Computed values

1. monoclinic hafnium oxide, lithium interstitial (Li_i), charge 0, spin 1/2, about C1 symmetry, nucleus: Hf with 7 O at 2.07 to 2.25 Å, 3.22 Å from the atom with the most spin: r2SCAN on HSE06 geometries (remark: hardly checked against measurements for such a metal; this charge is never the stable one; the orbital term is left out, and may be large; the isotropic part lacks core polarization) ¹⁷⁷Hf Fermi contact hyperfine interaction -24.1 MHz, axial hyperfine constant b of hafnium-177 with A∥ = a + 2b 4.89 MHz
2. zircon-type hafnium silicate, silicon-site boron (B_Si), charge +1, spin 1, about C2v symmetry, nucleus: Hf with 8 O at 2.05 to 2.32 Å, 2.32 Å from the atom with the most spin, mean of 2 alike: DD-PBE0 on HSE06 geometries (remark: a lower, rearranged state exists; the isotropic part lacks core polarization) ¹⁷⁷Hf Fermi contact hyperfine interaction -5.46 MHz, axial hyperfine constant b of hafnium-177 with A∥ = a + 2b -0.36 MHz
3. ordered Hf0.5Zr0.5O2 (space group Pc), hafnium-site lanthanum (La_Hf), polar orthorhombic phase, Hf and Zr in alternate (001) planes, charge 0, spin 1/2, about C1 symmetry, nucleus: Hf with 7 O at 2.09 to 2.20 Å, 2.13 Å from the atom with the most spin: HSE06 (remark: a lower, rearranged state exists; the defect's images may have set the spin's place; the isotropic part lacks core polarization) ¹⁷⁷Hf Fermi contact hyperfine interaction -15.9 MHz, axial hyperfine constant b of hafnium-177 with A∥ = a + 2b -0.51 MHz
4. InGaZnO4 (space group P2/m), Hf on In's site next to a vacancy of Zn, Ga and Zn ordered in rows, charge 0, spin 1/2, on the In site with 6 O at a mean 2.19 Å, about C1 symmetry, nucleus: Hf with 7 O at 2.00 to 2.44 Å, part of the defect, 4.31 Å from the atom with the most spin: HSE06 (remark: this charge is never the stable one; the isotropic part lacks core polarization) ¹⁷⁷Hf Fermi contact hyperfine interaction -0.31 MHz, axial hyperfine constant b of hafnium-177 with A∥ = a + 2b 0.08 MHz
5. silicon, hafnium interstitial (Hf_i), charge +2, spin 1, about C3v symmetry, nucleus: Hf with 10 Si at 2.52 to 2.85 Å, part of the defect and with the most spin: r2SCAN on HSE06 geometries (remark: hardly checked against measurements for such a metal; the ground state is unsure; the orbital term is left out, and may be large; the isotropic part lacks core polarization) ¹⁷⁷Hf Fermi contact hyperfine interaction 9.90 MHz, axial hyperfine constant b of hafnium-177 with A∥ = a + 2b -1.43 MHz